Computed values

Sr2SbBr [I41/amd]
functional: DFT (LDA)
bulk modulus: 32 GPa

Hf4GeC2S [P-6m2]
functional: DFT-PBEsol
bulk modulus: 174 GPa

LiCuGa2Se2S2 [C2]
functional: SevenNet-0 (machine-learned potential)
bulk modulus: 49 GPa

BaPd2Al [Pmmn]
functional: DFT-PBEsol
bulk modulus: 56 GPa

ZnGa2GeO6 [P-3m1]
functional: MACE-MPA-0+D3(BJ) (machine-learned potential)
bulk modulus: 81 GPa

Au2AgGa2 [P-3m1]
functional: AM05
bulk modulus: 101 GPa

RbAg2YCl6 [R-3]
functional: SevenNet-l3i5 (machine-learned potential)
bulk modulus: 13 GPa

Mg2PbGeP2As2 [C2]
functional: DFT-PBEsol
bulk modulus: 55 GPa

MoSi2-type Ti2Pd
functional: PET-OMAD-S (machine-learned potential)
bulk modulus: 137 GPa

Sc3Si5 [P-62m]
functional: DFT-HSE06
bulk modulus: 105 GPa

CsNaIn2Si2 [P4mm]
functional: DFT-PBEsol
bulk modulus: 21 GPa

ZrAuCd2 [P4/mmm]
functional: PET-OMat-S (machine-learned potential)
bulk modulus: 94 GPa

BeCd2Se3 [P3m1]
functional: PET-OMat-S+D3(BJ) (machine-learned potential)
bulk modulus: 55 GPa

Hf2Ta3Pt [R-3m]
functional: PET-OMat-S (machine-learned potential)
bulk modulus: 161 GPa

BeCdSe2 [Pmc21]
functional: DFT-PBEsol
bulk modulus: 63 GPa

Sc4InGaC2 [P-6m2]
functional: DFT-PBEsol
bulk modulus: 92 GPa

NaRb2N [C2]
functional: WC
bulk modulus: 16 GPa

Sn5Ge4Si3 [P3m1]
functional: PET-OMat-S (machine-learned potential)
bulk modulus: 48 GPa

Mo2Sn3Ge [Fmm2]
functional: PET-OMat-S (machine-learned potential)
bulk modulus: 119 GPa

ZnCN2 (zinc carbodiimide) [R-3m]
functional: PET-MAD-S 1.6 (machine-learned potential)
bulk modulus: 119 GPa

Cd2MgS2Te [Imm2]
functional: DFT-PBEsol
bulk modulus: 52 GPa

MgCoSb [F-43m]
functional: DFT-PBEsol
bulk modulus: 99 GPa

SrGeBr6 [Fm-3m]
functional: DFT-HSE06
bulk modulus: 19 GPa

NaLiCs2S2 [C2/m]
functional: PET-OMAD-S (machine-learned potential)
bulk modulus: 16 GPa